Crystal & Space group & Functional & Remark & Result \\
\hline
double perovskite Cs$_2$NaFeCl$_6$ & - & r2SCAN+U+rVV10 & - & energy offset ΔE to the next same-spin valence band 0.00 eV \\
K3Tl(SeO3)2 & P-3 & r2SCAN & - & m$_e$* 1.20 m₀ \\
Y$_6$VBi$_2$ & P$\bar{6}$2m, hexagonal & r2SCAN+rVV10 & - & magnitude of m$_s$(V) with SOC 2.66 μ_B; net spin magnetisation including spin-orbit coupling 0.16 μB per formula unit \\
K2PbZrTe4 & P2/m & r2SCAN+rVV10 & - & density-of-states mass of conduction electrons 1.4 m₀; effective density of states in the conduction band at 300 K 4.1e+19 per cm³; ΔE to next CB 0.81 eV; m$_h$ 0.44 m₀; hole density-of-states effective mass 0.55 m₀; VB effective density of states at 300 K 1e+19 per cm³ \\
Pt$_3$GaB & R32, rhombohedral & r2SCAN & - & plasma energy ħω_p 3.22 eV; root-mean-square Fermi velocity 5.19 ×10⁵ m/s; λ × ρ$_0$ 26.0 ×10⁻¹⁶ Ω m²; smallest intraband plasma frequency 2.79 eV; largest principal value of ω$_p$ 3.96 eV; resistivity × MFP along the best axis 19.3 ×10⁻¹⁶ Ω m² \\
CaMgSnAs$_2$ & Cmc2$_1$, orthorhombic & r2SCAN+rVV10 & - & m$_e$* along a 0.16 m₀; m$_e$* along c 0.38 m₀; electron effective mass along [010] 0.48 m₀ \\
La$_2$Au$_3$Zn$_4$Ga & P$\bar{4}$m2, tetragonal & r2SCAN & - & unsigned quadrupole coupling constant (QCC) of Ga 30.9 MHz; frequency of the uppermost Ga NQR line 15.5 MHz \\
Li$_2$CdUS$_4$ & P2/m, monoclinic & HSE06 & - & calculated direct gap E$_g$^dir 2.38 eV \\
Rb$_3$Tl$_3$SrBr$_8$ & R$\bar{3}$m, rhombohedral & HSE06 & - & calculated bandgap 4.44 eV \\
Sr$_3$FeTiO$_7$ & I4mm, tetragonal & r2SCAN+U & - & elastic constant C$_{11}$ 263 GPa; elastic constant C$_{12}$ 81.3 GPa; elastic constant C$_{13}$ 92.2 GPa; elastic constant C$_{33}$ 254 GPa; elastic constant C$_{44}$ 79.6 GPa; elastic constant C$_{66}$ 97.6 GPa \\
EuGd4N5 & I4/mmm & r2SCAN & - & average volume per atom 15.5 A^3/atom \\
ordered Cd$_{0.5}$Zn$_{0.5}$Se$_{0.5}$S$_{0.5}$ & P3m1, trigonal & r2SCAN & - & ab-plane effective electron mass 0.16 m₀; m$_e$* along c 0.14 m₀ \\
VWMo & Cm, monoclinic & r2SCAN & - & absorption cross section per particle volume (C$_{abs}$/V) for a small sphere immersed in water, 400 to 700 nm 10 μm²/μm³; absorption cross section per particle volume (C$_{abs}$/V) for a small sphere immersed in water, 700 to 1350 nm 3.9 μm²/μm³ \\
BaPdIn & Pbcm, orthorhombic & r2SCAN & - & Bader volume averaged over Ba sites 29.3 Å3; Bader volume averaged over Pd sites 27.2 Å3; Bader volume averaged over In sites 27.1 Å3 \\
ordered Sn$_{0.75}$Ge$_{0.25}$Se & Pmn2$_1$, orthorhombic & HSE06 & - & calculated direct gap E$_g$^dir 0.48 eV; calculated band gap in the presence of spin-orbit coupling 0.31 eV; calculated SOC-corrected minimum direct gap 0.31 eV \\
NiAs-type NiPo & - & r2SCAN & - & N(E$_F$) 0.60 per eV per atom \\
Ca3La2Si4 & P21/c & r2SCAN & - & Bader volume averaged over Ca sites 14.7 Å3; Bader volume averaged over La sites 25.9 Å3; Bader volume averaged over Si sites 35.0 Å3 \\
CaIn4SnS8 & R3m & r2SCAN+rVV10 & - & absorption cross section per particle volume (C$_{abs}$/V) for a small sphere immersed in water, 400 to 700 nm 3.3 μm²/μm³; absorption cross section per particle volume (C$_{abs}$/V) for a small sphere immersed in water, 700 to 1350 nm 1.6 μm²/μm³ \\
K2Cr3As3 & Amm2 & r2SCAN & - & minimum chromium–arsenic bond distance d$_{min}$ 2.49 Å; minimum potassium–arsenic bond distance d$_{min}$ 3.25 Å \\
CoVSe$_4$ & Pmn2$_1$, orthorhombic & HSE06 & - & highest V on-site moment magnitude within atom-centered spheres 1.08 μ_B; highest Co on-site moment magnitude within atom-centered spheres 0.13 μ_B; highest Se on-site moment magnitude within atom-centered spheres 0.12 μ_B \\
CaMgIn & P4/nmm, tetragonal & r2SCAN & elastically unstable & crystallographic density D$_x$ 3.55 g/cm3 \\
ordered Hf$_{1.5}$Zr$_{0.5}$Ni & Fmm2, orthorhombic & r2SCAN & - & optical dielectric constant (real part, 633 nm) -6.9; Im(ε) at 633 nm 22 \\
Sc$_2$HfP & Cmcm, orthorhombic & r2SCAN & - & principal EFG component V$_{zz}$ at the Sc site 0.67 ×10²¹ V/m²; quadrupole asymmetry parameter for scandium 0.50; unsigned quadrupole coupling constant (QCC) of Sc 3.55 MHz; frequency of the uppermost Sc NQR line 0.741 MHz; principal EFG component V$_{zz}$ at the Hf site -20.2 ×10²¹ V/m²; quadrupole asymmetry parameter for hafnium 0.38 \\
PuPdIn & P63/mmc & r2SCAN & - & calculated bandgap 0.00 eV \\
PuNi4Cd & F-43m & r2SCAN & - & absorption cross section per particle volume (C$_{abs}$/V) for a small sphere immersed in water, 400 to 700 nm 17 μm²/μm³; absorption cross section per particle volume (C$_{abs}$/V) for a small sphere immersed in water, 700 to 1350 nm 4.4 μm²/μm³ \\
La8Bi3Te4Se & R-3m & r2SCAN+rVV10 & - & interband imaginary permittivity ε″ at 0.5 eV 16; interband imaginary permittivity ε″ at 0.75 eV 4.7; interband imaginary permittivity ε″ at 1 eV 2.1; interband imaginary permittivity ε″ at 1.25 eV 1.7; interband imaginary permittivity ε″ at 1.5 eV 2.1; interband imaginary permittivity ε″ at 2 eV 5.5 \\
AgPoBr4 & Cccm & r2SCAN+rVV10 & - & interband imaginary permittivity ε″ at 0.5 eV 2.9; interband imaginary permittivity ε″ at 0.75 eV 1.4; interband imaginary permittivity ε″ at 1 eV 3.2; interband imaginary permittivity ε″ at 1.25 eV 4.7; interband imaginary permittivity ε″ at 1.5 eV 2.8; interband imaginary permittivity ε″ at 2 eV 1.2 \\
YCu$_3$Zn & I4mm, tetragonal & r2SCAN & - & average Y Bader charge 1.74 e; average Cu Bader charge -0.44 e; average Zn Bader charge -0.41 e \\
TiCoOsAl & F$\bar{4}$3m, cubic & r2SCAN & - & minimum cobalt–aluminum bond distance d$_{min}$ 2.57 Å; minimum titanium–cobalt bond distance d$_{min}$ 2.57 Å; minimum titanium–osmium bond distance d$_{min}$ 2.57 Å \\
Y$_2$SnGe$_2$ & Cmmm, orthorhombic & r2SCAN & - & absorption cross section per particle volume (C$_{abs}$/V) for a small sphere immersed in water, 400 to 700 nm 15 μm²/μm³; absorption cross section per particle volume (C$_{abs}$/V) for a small sphere immersed in water, 700 to 1350 nm 5.9 μm²/μm³ \\
SrNi$_2$As$_2$ & I4/mmm, tetragonal & r2SCAN & - & principal EFG component V$_{zz}$ at the Sr site -1.10 ×10²¹ V/m²; quadrupole asymmetry parameter for strontium 0.00; unsigned quadrupole coupling constant (QCC) of Sr 8.10 MHz; frequency of the uppermost Sr NQR line 1.35 MHz; principal EFG component V$_{zz}$ at the Ni site 1.27 ×10²¹ V/m²; quadrupole asymmetry parameter for nickel 0.00 \\
Fe3NiP2 & Pmc21 & r2SCAN & - & E$_f$ -0.32 eV atom⁻¹ \\